## YF3(010) carrying one additional YF3 formula unit, reaction Y(CH3)* + 2 F* → YF2(CH3)(g) at the added Y atom (originally bonded to 6 F), 1.66 nm² slab cell
rev-vdW-DF2//r2SCAN+rVV10 results
remark: not checked against measurements
desorption energy (E_des) of the etch product: 2.92 eV

## ligand-exchange pathway from WBr5 + GeH4 to WHBr4 + GeH3Br in the gas phase
r2SCAN-D4//ωB97X-D3(BJ) results
remark: not checked against measurements; strong spin-orbit coupling is left out
enthalpy of reaction at 298 K: 8.4 kJ mol⁻¹

## initially bare Si0.5Ge0.5(100), with buckled dimers (p(2×2)), after adsorbing 19.6 O per nm², reaction 1/2 O2(g) → O(surface), 1.23 nm² cell
RPBE//r2SCAN+rVV10 results
remark: r2SCAN+rVV10 missed its lab check on metals; a rebuilt layer, which a real surface needn't reach; one random arrangement of the alloy
coverage-averaged reaction energy, 0 → this coverage: -3.45 eV
mean differential reaction energy over the coverage step from 13.1 per nm² to this coverage: -3.22 eV

## gallium zinc oxide (amorphous, 1 Ga per 2 Zn), Ga atom (bonded to 4 O; to 5 O without the defect; 2.18 Å from the defect) at an O vacancy with one H 2.1 Å away (charge +1; as H on metal; the missing O was bonded to 3 Ga; the metals nearest to the vacant site are Ga at 1.9 Å, Ga at 2.2 Å, Ga at 2.4 Å, Zn at 2.6 Å and Zn at 2.7 Å)
LAK on r2SCAN geometries results
remark: such values missed their lab check; a learned potential made the glass
nuclear quadrupole coupling constant C_Q of ⁷¹Ga: -12.5 MHz

## amorphous Al2O3 on bixbyite In2O3(001), O atom (bonded to 3 Al at 1.78 to 2.06 Å; 2.2 Å from the defect's centre; 5.4 Å into the amorphous Al2O3 from the other interface) at interstitial H (charge +1; 4.2 Å into the amorphous Al2O3 from the interface) in a stack
r2SCAN ΔSCF on HSE06 geometries results
remark: atoms' shifts narrowly missed their lab check; one small model of the interface; includes a wider rearrangement of the stack; includes this model's interface dipole
core-level O 1s binding-energy shift (relative to the mean line inside the bixbyite In2O3 without the defect): 1.52 eV

## diamond-cubic Ge (No. 227), As–As complex (AsGe–AsGe), lowest-energy configuration for each charge state
HSE06 results
remark: the pair may not be bound
isotropic elastic dipole in charge state +2 with the Fermi level at the VBM (positive for lattice expansion): 2.8 eV

## adsorbate-free hexagonal-phase La2O3(0001), ordered monolayer of the amine C10H6F17N (R-NH2 → RNH2*, R = 1H,1H,2H,2H-perfluorodecyl), 2.99 molecules/nm², 2 per cell
BEEF-vdW on rev-vdW-DF2 geometries results
remark: this kind of calculation missed its lab check; such changes were mostly too negative
ΔWF upon coating (vacuum-level offset, band bending not included): -0.22 eV

## HfO2(001) (monoclinic, clean surface), surface Hf atom (bonded to 5 O, and to Cl of the adsorbate; 0.8 Å below the adsorbate-free surface's top heavy atom; one of 2 alike) beside reacted SiCl4 (split into Cl3Si (on Hf and O) and Cl (on Hf)), areal coverage of 0.95 per square nanometer
r2SCAN on r2SCAN+rVV10 geometries results
remark: the surface is metastable, as it has a lower form; includes a rearrangement of the slab; other products may be lower
initial-state Bader charge of Hf (no core hole): 2.58 e
Bader charge on Hf in the core-hole state, including the charge of the hole: 2.71 e
max–min spread in initial-state Hf 4f7/2 chemical shifts among like atoms: 0.35 eV

## single Se atom on free-standing 1L h-BN with a 21.8° 5–7 tilt grain boundary and B–B bonds, the relaxed defect's faces differ, one named the top side
RPBE-D3(0) on r2SCAN+rVV10 geometries results
remark: r2SCAN+rVV10 missed the one such barrier measured; bonds of the sheet break open; partly strain, at r2SCAN+rVV10's lattice constant
saddle-point energy for passage through the sheet relative to the isolated atom: 2.93 eV
ΔETS (permeation, pristine-sheet adatom reference): 3.34 eV

## the reaction CH3CH2I* → CH2CH2I* + H* on Ru(0001) precovered with 1.3 hfac per nm², 1.59 nm² cell, hfac: hexafluoroacetylacetonate
harmonic transition-state theory on RPBE//rev-vdW-DF2 results
remark: may be too fast, as any rise to the separated fragments isn't counted; a reactant or product has no intact minimum; further bonds break past the saddle
log10 k_fwd (s⁻¹) at 200 °C: 11.3
log10 k_fwd (s⁻¹) at 300 °C: 11.7
log10 k_fwd (s⁻¹) at 400 °C: 11.9

## bulk crystalline CaF2 (Fm-3m), etch reaction CaF2(s) + TMEDA(g) → CaF2(TMEDA)(g) (TMEDA = tetramethylethylenediamine)
rev-vdW-DF2//r2SCAN+rVV10 results
remark: only r2SCAN+rVV10 has a lab check's verdict
total reaction energy per atom removed: 2.50 eV

## amorphous InGaZnO_x (In/Ga/Zn molar ratio 1/4/1), metal with a share of the trapped electrons at interstitial H (charge -1; with two electrons trapped on metals)
LAK on r2SCAN geometries results
remark: such values missed their lab check; a learned potential made the glass; some sites may ionize in a larger cell; some sites include a lasting rearrangement of the glass; most sites are probably less stable than at charge +1
absolute ⁶⁷Zn C_Q (mean of 6 sites where that metal is Zn): 18.7 MHz
6-site minimum of the magnitude of C_Q = eQV_zz/h for Zn-67 where the atom in question is Zn: 9.0 MHz
largest absolute ⁶⁷Zn NQCC (C_Q) of 6 sites with Zn in that position: 26.0 MHz
1σ variation over 6 Zn sites in the unsigned ⁶⁷Zn NMR quadrupolar coupling C_Q: 7.0 MHz